Compound	System	Method	Remark	Result
α-cristobalite SiO2(101) with a single-silanol surface concentration of 4.9 × 10¹⁴ cm⁻²	reaction O-Sn(NMe2)3* + H2O2 → O-Sn(NMe2)2(OOH)* + HNMe2 (co-reactant's ligand exchange; following O-H* + Sn(NMe2)4 → O-Sn(NMe2)3* + HNMe2; the grafted Sn is bonded to one O of the surface), A_cell = 1.63 nm²	transition-state theory on HSE06-D3(BJ)//r2SCAN+rVV10 with a ωB97M-V cluster correction	r2SCAN+rVV10 missed its lab check on barriers; the products lie above the transition state	log10 of the gas-surface reaction rate per available site (s⁻¹) at a reactant partial pressure of 1 Torr and 300 °C 4.6; log10 of the gas-surface reaction rate per available site (s⁻¹) at a reactant partial pressure of 1 Torr and 400 °C 3.9; common logarithm of the rate coefficient in s⁻¹ for reaction from the adsorbed state at T = 100 °C 8.6; common logarithm of the rate coefficient in s⁻¹ for reaction from the adsorbed state at T = 200 °C 9.1; common logarithm of the rate coefficient in s⁻¹ for reaction from the adsorbed state at T = 300 °C 9.5; common logarithm of the rate coefficient in s⁻¹ for reaction from the adsorbed state at T = 400 °C 9.7
(0001)-oriented beta-Si3N4 with surface concentrations of 6.0 NH2/nm2 and 6.0 NH/nm2	reaction N-Zr(NH2)(NMe2)2* + NH3 → N-Zr(NH2)2(NMe2)* + HNMe2 (co-reactant's ligand exchange; following N-H* + Zr(NMe2)4 → N-Zr(NMe2)3* + HNMe2 and then N-Zr(NMe2)3* + NH3 → N-Zr(NH2)(NMe2)2* + HNMe2; the grafted Zr is bonded to one NH and one NH2 of the surface), A_cell = 1.50 nm²	transition-state theory on HSE06-D3(BJ)//r2SCAN+rVV10 with a ωB97M-V cluster correction	r2SCAN+rVV10 missed its lab check on barriers	log10 of the gas-surface reaction rate per available site (s⁻¹) at a reactant partial pressure of 1 Torr and 100 °C -2.3; log10 of the gas-surface reaction rate per available site (s⁻¹) at a reactant partial pressure of 1 Torr and 200 °C -1.3; log10 of the gas-surface reaction rate per available site (s⁻¹) at a reactant partial pressure of 1 Torr and 300 °C -0.7; log10 of the gas-surface reaction rate per available site (s⁻¹) at a reactant partial pressure of 1 Torr and 400 °C -0.2; common logarithm of the rate coefficient in s⁻¹ for reaction from the adsorbed state at T = 100 °C 2.1; common logarithm of the rate coefficient in s⁻¹ for reaction from the adsorbed state at T = 200 °C 4.4
hydrogen-passivated germanium (001) surface with 2×1 periodicity	reaction Ge2H6(g) + H* → GeH3* + GeH4(g) (exchange with a surface group; the molecule's Ge atom gives one of its own H atoms to the leaving group, and takes the surface's) at a surface Sn atom next to Ge, in-plane supercell area 2.56 nm²	transition-state theory on RPBE//r2SCAN+rVV10	not checked against measurements; a lower path may exist	log10 of the rate in s⁻¹ per unoccupied site for gas-phase reactant at 1 Torr crossing the barrier at 300 °C -11.1; log10 of the rate in s⁻¹ per unoccupied site for gas-phase reactant at 1 Torr crossing the barrier at 400 °C -9.0; log10 of the rate in s⁻¹ per unoccupied site for gas-phase reactant at 1 Torr crossing the barrier at 500 °C -7.4
hydrogen-passivated (2×1) reconstruction of the germanium (001) surface, outside the reaction site	reaction SiHCl3(g) → SiHCl2* + Cl* (dissociative adsorption; SiHCl2 goes to the Ge atom and Cl to the B atom) at the two atoms of one dimer (bare Ge and bare B), in-plane supercell area 2.56 nm²	transition-state theory on HSE06-D3(BJ)//r2SCAN+rVV10	r2SCAN+rVV10 missed its lab check on barriers	log10 of the rate in s⁻¹ per unoccupied site for gas-phase reactant at 1 Torr crossing the barrier at 300 °C 1.3; log10 of the rate in s⁻¹ per unoccupied site for gas-phase reactant at 1 Torr crossing the barrier at 400 °C 1.2; log10 of the rate in s⁻¹ per unoccupied site for gas-phase reactant at 1 Torr crossing the barrier at 500 °C 1.2; log10 of the rate coefficient in s⁻¹ for crossing the barrier out of the adsorbed state at 300 °C 7.9; log10 of the rate coefficient in s⁻¹ for crossing the barrier out of the adsorbed state at 400 °C 8.4; log10 of the rate coefficient in s⁻¹ for crossing the barrier out of the adsorbed state at 500 °C 8.8
clean AlN(0001)-(2×2) surface with Al adatoms	reaction NH2N(CH3)2(g) → NH2* + N(CH3)2* (dissociative adsorption; NH2 goes to the Al rest atom and N(CH3)2 to the Al adatom) at an adatom and the nearest rest atom (bare Al and bare Al), A_cell = 1.00 nm²	transition-state theory on RPBE//r2SCAN+rVV10	r2SCAN+rVV10 missed its lab check on barriers	log10 of the gas-surface reaction rate per available site (s⁻¹) at a reactant partial pressure of 1 Torr and 1600 °C 2.2; common logarithm of the rate coefficient in s⁻¹ for reaction from the adsorbed state at T = 1100 °C 12.0; common logarithm of the rate coefficient in s⁻¹ for reaction from the adsorbed state at T = 1350 °C 12.2; common logarithm of the rate coefficient in s⁻¹ for reaction from the adsorbed state at T = 1600 °C 12.4
otherwise clean GaAs(111)A (2×2)	reaction AsH3(g) + Cl* → AsH2* + HCl(g) (exchange with a surface group; the molecule's H atom bonds to the surface group's Cl atom, and the rest of the molecule stays on the surface) at a surface Ga atom, H bonded to a neighbouring As, A = 1.66 nm² per cell	transition-state theory on ωB97M-V//r2SCAN+rVV10	not checked against measurements; the products lie above the transition state	log10 of the rate in s⁻¹ per unoccupied site for gas-phase reactant at 1 Torr crossing the barrier at 400 °C -4.7; log10 of the rate in s⁻¹ per unoccupied site for gas-phase reactant at 1 Torr crossing the barrier at 550 °C -3.4; log10 of the rate in s⁻¹ per unoccupied site for gas-phase reactant at 1 Torr crossing the barrier at 700 °C -2.4; log10 of the rate coefficient in s⁻¹ for crossing the barrier out of the adsorbed state at 400 °C 1.5; log10 of the rate coefficient in s⁻¹ for crossing the barrier out of the adsorbed state at 550 °C 3.4; log10 of the rate coefficient in s⁻¹ for crossing the barrier out of the adsorbed state at 700 °C 4.8
Si(110), with one F on each top Si atom	etch step (*Si)(*SiF)2SiF + NH3(g) → (*Si)(*SiF)2Si(NH2) + HF(g) (NH3 replacing F), 1.25 nm² cell	transition-state theory on HSE06-D3(BJ)//r2SCAN+rVV10	r2SCAN+rVV10 missed its lab check on barriers; the products lie above the transition state	log10 of the forward rate per vacant site (s⁻¹) from the gas at a reactant partial pressure of 1 Torr and 25 °C -5.4; log10 of the forward rate per vacant site (s⁻¹) from the gas at a reactant partial pressure of 1 Torr and 250 °C -2.3; log10 of the forward rate per vacant site (s⁻¹) from the gas at a reactant partial pressure of 1 Torr and 600 °C -0.5; common logarithm of the rate coefficient in s⁻¹ for crossing the barrier from the adsorbed state at 25 °C -4.3; common logarithm of the rate coefficient in s⁻¹ for crossing the barrier from the adsorbed state at 250 °C 2.9; common logarithm of the rate coefficient in s⁻¹ for crossing the barrier from the adsorbed state at 600 °C 6.7
clean m-WO3(001)	etch step F2(g) → F (on 1 O) + F (on 1 W) (F2 breaking its F-F bond), 1.08 nm² slab cell	transition-state theory on rev-vdW-DF2//r2SCAN+rVV10	not checked against measurements; a lower path may exist	base-10 logarithm of the forward rate per unoccupied site in s⁻¹, from the gas at 1 Torr, 250 °C 3.7; base-10 logarithm of the forward rate per unoccupied site in s⁻¹, from the gas at 1 Torr, 600 °C 3.1
bare Si0.5Ge0.5(100) surface, buckled-dimer p(2×2) phase	etch step CHF3(g) → CHF2 (on 1 Ge) + F (on 1 Si) (CHF3 breaking its C-F bond), A_cell = 1.22 nm²	transition-state theory on r2SCAN+rVV10	not checked against measurements; one random arrangement of the alloy	log10 of the forward rate per vacant site (s⁻¹) from the gas at a reactant partial pressure of 1 Torr and 25 °C -3.2; log10 of the forward rate per vacant site (s⁻¹) from the gas at a reactant partial pressure of 1 Torr and 250 °C -1.1; log10 of the forward rate per vacant site (s⁻¹) from the gas at a reactant partial pressure of 1 Torr and 600 °C 0.3; common logarithm of the rate coefficient in s⁻¹ for crossing the barrier from the adsorbed state at 25 °C 3.3; common logarithm of the rate coefficient in s⁻¹ for crossing the barrier from the adsorbed state at 250 °C 6.8; common logarithm of the rate coefficient in s⁻¹ for crossing the barrier from the adsorbed state at 600 °C 8.8
α-Al2O3(0001) bearing 5.1 terminal OH and 5.1 bridging OH per nm² (hydroxylated)	reaction O-H* + InMe3 → O-InMe2* + CH4 (first ligand exchange), A_cell = 1.37 nm²	transition-state theory on rev-vdW-DF2//r2SCAN+rVV10	r2SCAN+rVV10 missed its lab check on barriers	log10 of the gas-surface reaction rate per available site (s⁻¹) at a reactant partial pressure of 1 Torr and 100 °C 3.1; log10 of the gas-surface reaction rate per available site (s⁻¹) at a reactant partial pressure of 1 Torr and 200 °C 2.3; log10 of the gas-surface reaction rate per available site (s⁻¹) at a reactant partial pressure of 1 Torr and 300 °C 1.8; log10 of the gas-surface reaction rate per available site (s⁻¹) at a reactant partial pressure of 1 Torr and 400 °C 1.5; common logarithm of the rate coefficient in s⁻¹ for reaction from the adsorbed state at T = 100 °C 7.6; common logarithm of the rate coefficient in s⁻¹ for reaction from the adsorbed state at T = 200 °C 8.6
OH-functionalized amorphous HfO2 (6.7 groups/nm²)	reaction O-TiCl3* + H2O → O-TiCl2(OH)* + HCl (co-reactant's ligand exchange; following O-H* + TiCl4 → O-TiCl3* + HCl; the grafted Ti is bonded to one O and one OH of the surface), A_cell = 1.19 nm²	transition-state theory on r2SCAN+rVV10	this method missed its lab check on barriers; one patch of a glass that a learned potential made; the products lie above the transition state	log10 of the gas-surface reaction rate per available site (s⁻¹) at a reactant partial pressure of 1 Torr and 100 °C 4.2; log10 of the gas-surface reaction rate per available site (s⁻¹) at a reactant partial pressure of 1 Torr and 200 °C 3.8; log10 of the gas-surface reaction rate per available site (s⁻¹) at a reactant partial pressure of 1 Torr and 300 °C 3.5; log10 of the gas-surface reaction rate per available site (s⁻¹) at a reactant partial pressure of 1 Torr and 400 °C 3.3; common logarithm of the rate coefficient in s⁻¹ for reaction from the adsorbed state at T = 100 °C 6.0; common logarithm of the rate coefficient in s⁻¹ for reaction from the adsorbed state at T = 200 °C 7.3
otherwise bare InN(10-10)	reaction NH3(g) + C2H5* → NH2* + C2H6(g) (exchange with a surface group; the molecule's H atom bonds to the surface group's C atom, and the rest of the molecule stays on the surface) at a surface In atom, H bonded to a neighbouring N, A = 1.61 nm² per cell	transition-state theory on r2SCAN+rVV10	not checked against measurements; the barrier may be largely the molecule's release from another site	log10 of the rate in s⁻¹ per unoccupied site for gas-phase reactant at 1 Torr crossing the barrier at 400 °C 1.9; log10 of the rate in s⁻¹ per unoccupied site for gas-phase reactant at 1 Torr crossing the barrier at 550 °C 1.9; log10 of the rate in s⁻¹ per unoccupied site for gas-phase reactant at 1 Torr crossing the barrier at 700 °C 2.0; log10 of the rate coefficient in s⁻¹ for crossing the barrier out of the adsorbed state at 400 °C 2.0; log10 of the rate coefficient in s⁻¹ for crossing the barrier out of the adsorbed state at 550 °C 4.0; log10 of the rate coefficient in s⁻¹ for crossing the barrier out of the adsorbed state at 700 °C 5.4
Ge(100)-(2×1), with one H on each dimer atom	etch step (*Ge)2(*GeH)Ge• + CHF3(g) → (*Ge)2(*GeH)GeF + CHF2(g) (the dangling bond taking F from CHF3), 1.28 nm² cell	transition-state theory on r2SCAN+rVV10	this method missed its lab check on barriers; semilocal DFT tends to lower or remove radicals' barriers	log10 of the forward rate per vacant site (s⁻¹) from the gas at a reactant partial pressure of 1 Torr and 25 °C -17.3; log10 of the forward rate per vacant site (s⁻¹) from the gas at a reactant partial pressure of 1 Torr and 250 °C -8.4; log10 of the forward rate per vacant site (s⁻¹) from the gas at a reactant partial pressure of 1 Torr and 600 °C -3.4; common logarithm of the rate coefficient in s⁻¹ for crossing the barrier from the adsorbed state at 25 °C -10.1; common logarithm of the rate coefficient in s⁻¹ for crossing the barrier from the adsorbed state at 250 °C -0.1
InP(100)-(2 × 2) P-dimer surface, each dimer holding one H	etch step *PH + HCl(g) → Cl (on 2 In) + *PH-H (HCl splitting its H-Cl bond), 1.39 nm² slab cell	transition-state theory on rev-vdW-DF2//r2SCAN+rVV10	not checked against measurements	base-10 logarithm of the forward rate per unoccupied site in s⁻¹, from the gas at 1 Torr, 25 °C -0.1; base-10 logarithm of the forward rate per unoccupied site in s⁻¹, from the gas at 1 Torr, 250 °C 1.3; base-10 logarithm of the forward rate per unoccupied site in s⁻¹, from the gas at 1 Torr, 600 °C 2.1; log10 of the unimolecular rate constant in s⁻¹ at 25 °C, adsorbed state to transition state 3.6; log10 of the unimolecular rate constant in s⁻¹ at 250 °C, adsorbed state to transition state 7.3; log10 of the unimolecular rate constant in s⁻¹ at 600 °C, adsorbed state to transition state 9.3
InAs(110) clean surface	reaction PH3(g) → PH2* + H* (dissociative adsorption; PH2 goes to the In atom and H to the As atom) at two bonded surface atoms (bare In and bare As), in-plane supercell area 1.57 nm²	transition-state theory on HSE06-D3(BJ)//r2SCAN+rVV10	r2SCAN+rVV10 missed its lab check on barriers	log10 of the rate in s⁻¹ per unoccupied site for gas-phase reactant at 1 Torr crossing the barrier at 400 °C -1.9; log10 of the rate in s⁻¹ per unoccupied site for gas-phase reactant at 1 Torr crossing the barrier at 550 °C -1.0; log10 of the rate in s⁻¹ per unoccupied site for gas-phase reactant at 1 Torr crossing the barrier at 700 °C -0.3; log10 of the rate coefficient in s⁻¹ for crossing the barrier out of the adsorbed state at 400 °C 2.2; log10 of the rate coefficient in s⁻¹ for crossing the barrier out of the adsorbed state at 550 °C 4.0; log10 of the rate coefficient in s⁻¹ for crossing the barrier out of the adsorbed state at 700 °C 5.3
otherwise clean GaP(110) surface	reaction PH3(g) + Cl* → PH2* + HCl(g) (exchange with a surface group; the molecule's H atom bonds to the surface group's Cl atom, and the rest of the molecule stays on the surface) at a surface Ga atom, hydrogen attached to an adjacent phosphorus atom, in-plane cell area 1.25 nm²	transition-state theory on rev-vdW-DF2//r2SCAN+rVV10	not checked against measurements; the barrier may be largely the molecule's release from another site; the products lie above the transition state; the saddle may be that of another motion	log10 of the gas-surface reaction rate per available site (s⁻¹) at a reactant partial pressure of 1 Torr and 400 °C -2.2; log10 of the gas-surface reaction rate per available site (s⁻¹) at a reactant partial pressure of 1 Torr and 550 °C -1.2; log10 of the gas-surface reaction rate per available site (s⁻¹) at a reactant partial pressure of 1 Torr and 700 °C -0.6; common logarithm of the rate coefficient in s⁻¹ for reaction from the adsorbed state at T = 400 °C 1.6; common logarithm of the rate coefficient in s⁻¹ for reaction from the adsorbed state at T = 550 °C 3.7; common logarithm of the rate coefficient in s⁻¹ for reaction from the adsorbed state at T = 700 °C 5.2
β-ZrF4(100) carrying one extra ZrF4 formula unit	ligand transfer F* + HBr → Br* + HF, which hands Br to the added Zr atom (originally bonded to 6 F), 1.54 nm² slab cell	transition-state theory on HSE06-D3(BJ)//r2SCAN+rVV10	r2SCAN+rVV10 missed its lab check on barriers; the products lie above the transition state	base-10 logarithm of the forward rate per unoccupied site in s⁻¹, from the gas at 1 Torr, 150 °C 2.8; base-10 logarithm of the forward rate per unoccupied site in s⁻¹, from the gas at 1 Torr, 250 °C 2.7; base-10 logarithm of the forward rate per unoccupied site in s⁻¹, from the gas at 1 Torr, 350 °C 2.6; log10 of the unimolecular rate constant in s⁻¹ at 150 °C, adsorbed state to transition state 8.1; log10 of the unimolecular rate constant in s⁻¹ at 250 °C, adsorbed state to transition state 9.0; log10 of the unimolecular rate constant in s⁻¹ at 350 °C, adsorbed state to transition state 9.6
fluorinated hexagonal wurtzite (P6_3mc) ZnO(10-10) with 11.9 F/nm²	ligand transfer F* + TiBr4 → Br* + TiFBr3, which hands Br to a top Zn atom (originally bonded to 4 F and 1 O), 1.34 nm² slab cell	transition-state theory on rev-vdW-DF2//r2SCAN+rVV10	r2SCAN+rVV10 missed its lab check on barriers; a higher saddle may lie on the way; a lower path may exist; the barrier may be largely the molecule's release from another site; the surface is metastable, as it has a lower form	base-10 logarithm of the forward rate per unoccupied site in s⁻¹, from the gas at 1 Torr, 350 °C 3.8
GaN(0001) with a mixed termination of 75% Ga–OH and 25% Ga–H2O	etch step *Ga + *OH + HBr(g) → *Ga-Br + H2O(g) (HBr turning OH into H2O), 1.05 nm² slab cell	transition-state theory on RPBE//r2SCAN+rVV10	not checked against measurements; a higher saddle may lie on the way; other bonds change too; the polar slab has an unscreened field; the products lie above the transition state; the saddle covers only a later part of the step; the saddle may be that of another motion; the surface is metastable, as it has a lower form	base-10 logarithm of the forward rate per unoccupied site in s⁻¹, from the gas at 1 Torr, 250 °C -0.9; base-10 logarithm of the forward rate per unoccupied site in s⁻¹, from the gas at 1 Torr, 600 °C -0.1; log10 of the barrier-crossing rate constant in s⁻¹ from the initial state, 25 °C 5.7; log10 of the barrier-crossing rate constant in s⁻¹ from the initial state, 250 °C 8.5
bare bixbyite Sc2O3(111)	ligand transfer O* + SOCl2 → O-SOCl* + Cl*, which hands Cl to a top Sc atom (originally bonded to 5 O), 1.67 nm² cell	transition-state theory on RPBE//r2SCAN+rVV10	not checked against measurements; the ligand ends on another atom	base-10 logarithm of the forward rate per unoccupied site in s⁻¹, from the gas at 1 Torr, 150 °C -7.7; base-10 logarithm of the forward rate per unoccupied site in s⁻¹, from the gas at 1 Torr, 250 °C -6.1; base-10 logarithm of the forward rate per unoccupied site in s⁻¹, from the gas at 1 Torr, 350 °C -5.0
stepped H-terminated 4H-SiC(0001) surface with bilayer-high steps	reaction AlCH3(g) + H* → AlH(CH3)* (insertion in a surface bond) at a surface C atom at a step's edge, in-plane supercell area 2.62 nm²	transition-state theory on RPBE//r2SCAN+rVV10	not checked against measurements; a barrierless path may exist	log10 of the rate in s⁻¹ per unoccupied site for gas-phase reactant at 1 Torr crossing the barrier at 1100 °C -1.3; log10 of the rate in s⁻¹ per unoccupied site for gas-phase reactant at 1 Torr crossing the barrier at 1350 °C -0.5; log10 of the rate in s⁻¹ per unoccupied site for gas-phase reactant at 1 Torr crossing the barrier at 1600 °C 0.2
MgCl2 (10-14) surface	ligand transfer Cl* + CF3COOH → CF3COO* + HCl, which hands CF3COO to a top Mg atom (originally bonded to 5 Cl), 1.56 nm² slab cell	transition-state theory on r2SCAN+rVV10	this method missed its lab check on barriers; a lower path may exist; the products lie above the transition state	base-10 logarithm of the forward rate per unoccupied site in s⁻¹, from the gas at 1 Torr, 250 °C 4.1; base-10 logarithm of the forward rate per unoccupied site in s⁻¹, from the gas at 1 Torr, 350 °C 3.4; log10 of the unimolecular rate constant in s⁻¹ at 150 °C, adsorbed state to transition state 6.1; log10 of the unimolecular rate constant in s⁻¹ at 250 °C, adsorbed state to transition state 7.3; log10 of the unimolecular rate constant in s⁻¹ at 350 °C, adsorbed state to transition state 8.1
β-Ga2O3(010) surface without terminating groups	etch step Cl2(g) → Cl (on 1 O) + Cl (on 2 Ga), with the surface's O-Ga formed (Cl2 breaking its Cl-Cl bond), A_cell = 1.37 nm²	transition-state theory on HSE06-D3(BJ)//r2SCAN+rVV10	not checked against measurements; the surface is metastable, as it has a lower form	log10 of the forward rate per vacant site (s⁻¹) from the gas at a reactant partial pressure of 1 Torr and 600 °C 4.2; common logarithm of the rate coefficient in s⁻¹ for crossing the barrier from the adsorbed state at 25 °C 8.9; common logarithm of the rate coefficient in s⁻¹ for crossing the barrier from the adsorbed state at 250 °C 10.2; common logarithm of the rate coefficient in s⁻¹ for crossing the barrier from the adsorbed state at 600 °C 11.0
hydroxylated MgO(111), with 13.1 bridging OH per nm²	reaction O-H* + Si2Cl6 → O-Si(SiCl3)Cl2* + HCl (first ligand exchange; SiCl3 = trichlorosilyl), A_cell = 0.91 nm²	transition-state theory on r2SCAN+rVV10	this method missed its lab check on barriers	log10 of the gas-surface reaction rate per available site (s⁻¹) at a reactant partial pressure of 1 Torr and 200 °C -1.5; log10 of the gas-surface reaction rate per available site (s⁻¹) at a reactant partial pressure of 1 Torr and 300 °C -1.2; log10 of the gas-surface reaction rate per available site (s⁻¹) at a reactant partial pressure of 1 Torr and 400 °C -1.0; log₁₀(k_f / s⁻¹) from the initial state, T = 100 °C 5.5; log₁₀(k_f / s⁻¹) from the initial state, T = 200 °C 6.8; log₁₀(k_f / s⁻¹) from the initial state, T = 300 °C 7.7
CdF2(111)	ligand transfer F* + SiHCl(CH3)2 → Cl* + SiHF(CH3)2, which hands Cl to a top Cd atom (originally bonded to 7 F), 1.50 nm² cell	transition-state theory on r2SCAN+rVV10	this method missed its lab check on barriers	base-10 logarithm of the forward rate per unoccupied site in s⁻¹, from the gas at 1 Torr, 150 °C 4.1; base-10 logarithm of the forward rate per unoccupied site in s⁻¹, from the gas at 1 Torr, 250 °C 3.5; base-10 logarithm of the forward rate per unoccupied site in s⁻¹, from the gas at 1 Torr, 350 °C 3.1; log10 of the unimolecular rate constant in s⁻¹ at 150 °C, adsorbed state to transition state 9.4; log10 of the unimolecular rate constant in s⁻¹ at 250 °C, adsorbed state to transition state 9.9; log10 of the unimolecular rate constant in s⁻¹ at 350 °C, adsorbed state to transition state 10.2
α-AlF3(01-12) with an added AlF3 monomer	ligand transfer F* + SOCl2 → Cl* + SOFCl, which hands Cl to the added Al atom (originally bonded to 5 F), 1.92 nm² slab cell	transition-state theory on RPBE//r2SCAN+rVV10	r2SCAN+rVV10 missed its lab check on barriers; a lower path may exist; the barrier may be largely the molecule's release from another site	base-10 logarithm of the forward rate per unoccupied site in s⁻¹, from the gas at 1 Torr, 250 °C -20.4; base-10 logarithm of the forward rate per unoccupied site in s⁻¹, from the gas at 1 Torr, 350 °C -16.9; log10 of the unimolecular rate constant in s⁻¹ at 150 °C, adsorbed state to transition state -15.8; log10 of the unimolecular rate constant in s⁻¹ at 250 °C, adsorbed state to transition state -10.2; log10 of the unimolecular rate constant in s⁻¹ at 350 °C, adsorbed state to transition state -6.4